First-principles data

LAK on r2SCAN geometries predicts that an O atom (bonded to 3 Ga and 1 Zn; to 3 Ga without the defect; 3.98 Å from the defect) at interstitial H (charge -1; as a hydroxyl; nearest metals Ga at 2.4 Å, In at 2.5 Å, Zn at 2.6 Å, In at 2.6 Å and Ga at 3.5 Å) in a-InGaZnO4 (cooling rate 3 K/ps) (remark: such values missed their lab check; a learned potential made the glass; metals trap two of the electrons, and in HSE06 such forms are almost never as stable as charge +1; includes a lasting rearrangement of the glass) has a ¹⁷O quadrupolar coupling constant C_Q of 2.71 MHz.